Computed values

compound & case & theory & remark & Arrhenius activation energy for reaction from the adsorbed state (250 °C) [eV] & log10[k(250 °C)/s⁻¹] for the adsorbed precursor state reacting & log10(k_−1/s⁻¹) for the reverse step at 250 °C & log10 of the probability of reaction per gas-surface collision at 250 °C \\
\hline
2×1-reconstructed Si(100) with both atoms of each dimer terminated by one H apiece & reaction Si-H* + TiBr4 → Si-Br* + TiHBr3, 1.18 nm² cell, gas at 10 Pa & transition-state theory on rev-vdW-DF2//r²SCAN+rVV10 & this method missed its lab check on sticking probabilities & 1.00 & 2.5 & 11.3 & -11.6 \\